scalar-relativistic r2SCAN gives a pair of neutral Ru and Te atoms in vacuum (lowest state found, a positive value means Te is the positive end of the dipole) a dipole moment (0.35 Å apart) of -2.98 D, a dipole moment (0.4 Å apart) of -3.10 D, a dipole moment (0.45 Å apart) of -3.10 D, a dipole moment (0.5 Å apart) of -4.06 D, a dipole moment (0.6 Å apart) of -0.03 D and a dipole moment (0.7 Å apart) of 1.42 D.
ωB97M-V without VV10//ωB97X-D3(BJ) predicts that gaseous SnHI (name: hydridoiodotin) has a dipole moment of 2.31 D.
PBE0-D3(BJ) predicts that gaseous SnH3(NiPr2) has a dipole moment of 0.71 D, a HOMO energy of -5.84 eV, a theoretical HOMO-LUMO gap of 5.53 eV, a zero-point energy of 563.6 kJ/mol, a standard entropy at 298 K of 453 J/(mol K) and a harmonic wavenumber of the strongest infrared band of 702 cm-1.
ωB97M-V without VV10//ωB97X-D3(BJ) predicts that gaseous SnCl4(NHMe2) (name: tetrachloro(dimethylamine)tin) has a dipole moment of 6.65 D.
PBE0-D3(BJ) gives gaseous Bi(OH)3 a dipole moment of 1.00 D, a HOMO energy of -8.19 eV, a theoretical HOMO-LUMO gap of 7.24 eV, a zero-point energy of 102.3 kJ/mol, a standard entropy at 298 K of 346 J/(mol K) and a harmonic wavenumber of the strongest infrared band of 556 cm-1.
PBE0-D3(BJ) gives gaseous SiMe a dipole moment of 1.25 D, a HOMO energy of -4.88 eV, a theoretical HOMO-LUMO gap of 2.26 eV, a zero-point energy of 89.5 kJ/mol, a standard entropy at 298 K of 248 J/(mol K) and a harmonic wavenumber of the strongest infrared band of 686 cm-1.
ωB97M-V without VV10//ωB97X-D3(BJ) predicts that gaseous Ti(OH)4 (name: tetrahydroxotitanium) has a dipole moment of 0.01 D.
ωB97M-V without VV10//ωB97X-D3(BJ) gives gaseous Sn(OH)(acac) (name: (acetylacetonato)(hydroxo)tin) a dipole moment of 3.93 D.
ωB97M-V without VV10//ωB97X-D3(BJ) predicts that gaseous CuS (name: copper monosulfide) has a dipole moment of 4.43 D.
PBE0-D3(BJ) gives gaseous [InCl2(OAc)]2 a dipole moment of 1.88 D, a HOMO energy of -9.01 eV, a theoretical HOMO-LUMO gap of 6.87 eV, a zero-point energy of 285.0 kJ/mol, a standard entropy at 298 K of 643 J/(mol K) and a harmonic wavenumber of the strongest infrared band of 1602 cm-1.
scalar-relativistic r2SCAN predicts that a pair of neutral Sc and Sb atoms in vacuum (lowest state found, a positive value means Sb is the positive end of the dipole) has a dipole moment (0.25 Å apart) of 0.51 D, a dipole moment (0.3 Å apart) of 2.20 D, a dipole moment (0.35 Å apart) of 1.34 D, a dipole moment (0.4 Å apart) of -3.01 D, a dipole moment (0.45 Å apart) of -3.52 D and a dipole moment (0.5 Å apart) of -5.11 D.
scalar-relativistic r2SCAN predicts that a pair of neutral Cr and Co atoms in vacuum (lowest state found, a positive value means Co is the positive end of the dipole) has a dipole moment (0.2 Å apart) of 0.69 D, a dipole moment (0.25 Å apart) of 0.20 D, a dipole moment (0.3 Å apart) of 0.25 D, a dipole moment (0.35 Å apart) of -1.55 D, a dipole moment (0.4 Å apart) of -2.37 D and a dipole moment (0.45 Å apart) of -2.12 D.
rev-vdW-DF2 gives gaseous MoCl5, the monomer of Mo2Cl10 (from the crystal with space group P-1, 1 formula unit per primitive cell) a dipole moment of 0.67 D and a lowest harmonic wavenumber of 50 cm-1.
scalar-relativistic r2SCAN gives a pair of neutral H and O atoms in vacuum (lowest state found, a positive value means O is the positive end of the dipole) a dipole moment (0.05 Å apart) of -0.07 D, a dipole moment (0.07 Å apart) of -0.15 D, a dipole moment (0.1 Å apart) of -0.31 D, a dipole moment (0.125 Å apart) of -0.45 D, a dipole moment (0.15 Å apart) of -0.59 D and a dipole moment (0.2 Å apart) of -0.82 D.
ωB97M-V without VV10//ωB97X-D3(BJ) predicts that gaseous SiH2Br2 (name: dibromosilane) has a dipole moment of 1.07 D and a mean static electronic polarizability of 10.3 Å³.
scalar-relativistic r2SCAN gives a pair of neutral C and Si atoms in vacuum (lowest state found, a positive value means Si is the positive end of the dipole) a dipole moment (1.3 Å apart) of 1.91 D, a dipole moment (1.4 Å apart) of 0.76 D and a dipole moment (1.5 Å apart) of 0.98 D.
scalar-relativistic r2SCAN gives a pair of neutral H and Sr atoms in vacuum (lowest state found, a positive value means Sr is the positive end of the dipole) a dipole moment (0.25 Å apart) of 0.39 D, a dipole moment (0.3 Å apart) of 0.48 D, a dipole moment (0.35 Å apart) of 0.57 D, a dipole moment (0.4 Å apart) of 0.64 D, a dipole moment (0.45 Å apart) of 0.69 D and a dipole moment (0.5 Å apart) of 0.76 D.
PBE0-D3(BJ) gives gaseous CH3CCN(CH3)CH3 a dipole moment of 0.91 D, a HOMO energy of -5.67 eV, a theoretical HOMO-LUMO gap of 5.48 eV, a zero-point energy of 340.6 kJ/mol and a standard entropy at 298 K of 363 J/(mol K).
scalar-relativistic r2SCAN gives a pair of neutral Xe and La atoms in vacuum (lowest state found, a positive value means La is the positive end of the dipole) a dipole moment (0.8 Å apart) of 1.23 D, a dipole moment (0.9 Å apart) of 0.69 D, a dipole moment (1 Å apart) of 1.16 D, a dipole moment (1.1 Å apart) of 1.42 D, a dipole moment (1.2 Å apart) of 0.84 D and a dipole moment (1.3 Å apart) of 1.28 D.
PBE0-D3(BJ) predicts that gaseous Te(iBu)Cl has a dipole moment of 2.53 D, a HOMO energy of -6.13 eV, a theoretical HOMO-LUMO gap of 3.98 eV, a zero-point energy of 322.6 kJ/mol, a standard entropy at 298 K of 398 J/(mol K) and a harmonic wavenumber of the strongest infrared band of 3126 cm-1.
PBE0-D3(BJ) predicts that gaseous BBr3(py) (py: pyridine) has a dipole moment of 8.55 D, a HOMO energy of -7.12 eV, a theoretical HOMO-LUMO gap of 4.38 eV, a zero-point energy of 258.7 kJ/mol, a standard entropy at 298 K of 436 J/(mol K) and a harmonic wavenumber of the strongest infrared band of 674 cm-1.
rev-vdW-DF2 predicts that gaseous Zn(C11H25NPSe)2 (C11H25NPSe has SMILES CC(C)N=P([Se-])(C(C)(C)C)C(C)(C)C) (from the crystal with space group P21) has a dipole moment of 2.74 D, a lowest harmonic wavenumber of 22 cm-1, a mean Zn-Se bond length of 2.557 Å and a mean Zn-N bond length of 1.990 Å.
ωB97X-D3(BJ) predicts that gaseous CH3OC(CH3)O has a dipole moment of 1.90 D.
PBE0-D3(BJ) gives gaseous Sn(allyl)Cl3 a dipole moment of 3.42 D, a HOMO energy of -7.76 eV, a theoretical HOMO-LUMO gap of 5.54 eV, a zero-point energy of 193.9 kJ/mol, a standard entropy at 298 K of 443 J/(mol K) and a harmonic wavenumber of the strongest infrared band of 382 cm-1.